{"formula": "tetragonal PtNiGe", "sg": "No. 119", "xc": "GGA-PBEsol", "density of electronic states g(E) within roughly 0.2 eV on either side of the Fermi level [states/eV per atom]": 0.329, "mean Fermi speed [10⁵ m/s]": 8.164}
{"formula": "orthorhombic Ba₂MnVO₆", "sg": "No. 25", "xc": "r²SCAN", "density of electronic states g(E) within roughly 0.2 eV on either side of the Fermi level [states/eV per atom]": 0.141, "electron spin polarization in an energy window around E_F [%]": 88.90, "highest spin moment of any atom [μ_B]": 3.121}
{"formula": "orthorhombic Au₃Ag₃Sn₂", "sg": "No. 25", "xc": "PBEsol+D3(BJ)", "remark": "doubtful", "density of electronic states g(E) within roughly 0.2 eV on either side of the Fermi level [states/eV per atom]": 0.310}
{"formula": "hexagonal Pd₂SeTe", "sg": "No. 187", "case": "biaxially strained by -1% in the (11-20) plane", "xc": "GGA-PBE", "density of electronic states g(E) within roughly 0.2 eV on either side of the Fermi level [states/eV per atom]": 0.548, "E_strain [meV/atom]": 1.018, "average of the two in-plane principal stresses (tension taken as positive) [GPa]": -0.829}
{"formula": "AgCu2Sn", "sg": "Amm2", "case": "+1.5% biaxial strain in the (100) plane", "xc": "GGA-PBEsol", "density of electronic states g(E) within roughly 0.2 eV on either side of the Fermi level [states/eV per atom]": 0.259, "E_strain [meV/atom]": 2.298}
{"formula": "monoclinic Pt₃S₂Se₄", "sg": "No. 12", "case": "C2/m ordering, 50% unlike pairs", "xc": "DFT-LDA", "remark": "doubtful", "density of electronic states g(E) within roughly 0.2 eV on either side of the Fermi level [states/eV per atom]": 0.194}
{"formula": "monoclinic Hf₃ZrN₄", "sg": "No. 12", "xc": "SCAN", "density of electronic states g(E) within roughly 0.2 eV on either side of the Fermi level [states/eV per atom]": 0.302}
{"formula": "rhombohedral TaNb₄C₅", "sg": "No. 166", "xc": "LAK", "remark": "doubtful: the k-mesh, or the interpolation on it, may be too coarse", "density of electronic states g(E) within roughly 0.2 eV on either side of the Fermi level [states/eV per atom]": 0.366}
{"formula": "orthorhombic AlAgCu", "sg": "No. 74", "xc": "GGA-PBEsol", "density of electronic states g(E) within roughly 0.2 eV on either side of the Fermi level [states/eV per atom]": 0.257}
{"formula": "ZrSnSe3Te", "case": "sheet, +3% biaxial strain in its plane", "xc": "PBE+SOC", "density of electronic states g(E) within roughly 0.2 eV on either side of the Fermi level [states/eV per atom]": 0.209}
{"formula": "trigonal TaNbWC₃", "sg": "No. 156", "case": "-2.25% strain applied along the [0001] axis", "xc": "DFT-LDA", "density of electronic states g(E) within roughly 0.2 eV on either side of the Fermi level [states/eV per atom]": 0.365}
{"formula": "cubic MnPt", "sg": "No. 221", "xc": "GGA-PBEsol", "remark": "not the ground state", "density of electronic states g(E) within roughly 0.2 eV on either side of the Fermi level [states/eV per atom]": 0.615, "mean Fermi speed [10⁵ m/s]": 5.615, "electron spin polarization in an energy window around E_F [%]": -41.38, "highest spin moment of any atom [μ_B]": 3.828, "experiment": "MnPt (tetragonal, P4/mmm): ordered moment 4.3 μB (for Mn, 290 K)"}
{"formula": "cubic Nb₆CoCu", "sg": "No. 200", "xc": "DFT-LDA", "density of electronic states g(E) within roughly 0.2 eV on either side of the Fermi level [states/eV per atom]": 0.940}
{"formula": "Ga3PAsSb", "sg": "P3m1", "xc": "DFT-LDA", "remark": "doubtful", "density of electronic states g(E) within roughly 0.2 eV on either side of the Fermi level [states/eV per atom]": 0.028}
{"formula": "orthorhombic ZrTi₃Si₂Ge₂", "sg": "No. 47", "xc": "GGA-PBE", "density of electronic states g(E) within roughly 0.2 eV on either side of the Fermi level [states/eV per atom]": 0.588}
{"formula": "trigonal Nb₂SSe₂Te", "sg": "No. 156", "xc": "GGA-PBE", "density of electronic states g(E) within roughly 0.2 eV on either side of the Fermi level [states/eV per atom]": 0.964}
{"formula": "tetragonal BiRhO₂S", "sg": "No. 99", "xc": "AM05", "density of electronic states g(E) within roughly 0.2 eV on either side of the Fermi level [states/eV per atom]": 0.511}
{"formula": "trigonal AuNiPdSn", "sg": "No. 156", "case": "biaxially strained by +1.2% in the (11-20) plane", "xc": "GGA-PBE", "density of electronic states g(E) within roughly 0.2 eV on either side of the Fermi level [states/eV per atom]": 0.527, "mean Fermi speed [10⁵ m/s]": 4.631, "E_strain [meV/atom]": 1.169, "average of the two in-plane principal stresses (tension taken as positive) [GPa]": 0.807}
{"formula": "hexagonal Ru₂Al₃", "sg": "No. 194", "xc": "GGA-PBEsol", "density of electronic states g(E) within roughly 0.2 eV on either side of the Fermi level [states/eV per atom]": 0.504}
{"formula": "rhombohedral InTaO₂", "sg": "No. 166", "case": "at 15 GPa", "xc": "GGA-PBE", "density of electronic states g(E) within roughly 0.2 eV on either side of the Fermi level [states/eV per atom]": 0.290}
{"formula": "rhombohedral HfTiC", "sg": "No. 160", "case": "biaxially strained by +1% in the (10-10) plane", "xc": "GGA-PBE", "density of electronic states g(E) within roughly 0.2 eV on either side of the Fermi level [states/eV per atom]": 0.630, "mean Fermi speed [10⁵ m/s]": 3.078, "E_strain [meV/atom]": 2.647, "average of the two in-plane principal stresses (tension taken as positive) [GPa]": 2.712}
{"formula": "tetragonal CoCuAl₂", "sg": "No. 123", "xc": "r²SCAN", "density of electronic states g(E) within roughly 0.2 eV on either side of the Fermi level [states/eV per atom]": 0.260, "mean Fermi speed [10⁵ m/s]": 7.905, "electron spin polarization in an energy window around E_F [%]": 5.51, "highest spin moment of any atom [μ_B]": 0.767}
{"formula": "orthorhombic VCr₃B₃C", "sg": "No. 38", "xc": "r²SCAN", "density of electronic states g(E) within roughly 0.2 eV on either side of the Fermi level [states/eV per atom]": 0.605}
{"formula": "monoclinic PbSn", "sg": "No. 13", "xc": "GGA-PBE", "density of electronic states g(E) within roughly 0.2 eV on either side of the Fermi level [states/eV per atom]": 0.641, "mean Fermi speed [10⁵ m/s]": 8.747}
{"formula": "rhombohedral Hg₂STe", "sg": "No. 160", "case": "+1.5% axial strain along [11-20] at fixed cross-section", "xc": "GGA-PBEsol", "density of electronic states g(E) within roughly 0.2 eV on either side of the Fermi level [states/eV per atom]": 0.072}
{"formula": "hexagonal CuIn₂SnO₆", "sg": "No. 187", "xc": "BLYP", "density of electronic states g(E) within roughly 0.2 eV on either side of the Fermi level [states/eV per atom]": 0.519, "highest spin moment of any atom [μ_B]": 0.000}
{"formula": "tetragonal Mg₂FeVO₆", "sg": "No. 123", "xc": "GGA-PBEsol", "density of electronic states g(E) within roughly 0.2 eV on either side of the Fermi level [states/eV per atom]": 0.264, "electron spin polarization in an energy window around E_F [%]": -54.84, "highest spin moment of any atom [μ_B]": 2.221}
{"formula": "tetragonal CuSnO₂", "sg": "No. 99", "case": "+3% strain applied along the [001] axis", "xc": "DFT-LDA", "density of electronic states g(E) within roughly 0.2 eV on either side of the Fermi level [states/eV per atom]": 0.422, "mean Fermi speed [10⁵ m/s]": 3.342}
{"formula": "rhombohedral CrPC", "sg": "No. 166", "case": "at 2 GPa", "xc": "vdW-DF-C09", "density of electronic states g(E) within roughly 0.2 eV on either side of the Fermi level [states/eV per atom]": 0.694}
{"formula": "Ta3V", "sg": "P2/m", "case": "-0.8% biaxial strain in the (001) plane", "xc": "GGA-PBEsol", "density of electronic states g(E) within roughly 0.2 eV on either side of the Fermi level [states/eV per atom]": 1.452, "E_strain [meV/atom]": 1.636, "average of the two in-plane principal stresses (tension taken as positive) [GPa]": -2.129}
{"formula": "monoclinic Mo₃Fe₃AlGe", "sg": "No. 6", "case": "(010) plane strained biaxially by +2.4%, remaining dimensions unchanged", "xc": "SCAN", "density of electronic states g(E) within roughly 0.2 eV on either side of the Fermi level [states/eV per atom]": 0.531, "electron spin polarization in an energy window around E_F [%]": -9.84, "highest spin moment of any atom [μ_B]": 2.661}
{"formula": "TiIn", "sg": "P4/mmm", "case": "-0.75% uniaxial strain along [100]", "xc": "LAK", "density of electronic states g(E) within roughly 0.2 eV on either side of the Fermi level [states/eV per atom]": 0.643, "mean Fermi speed [10⁵ m/s]": 4.434}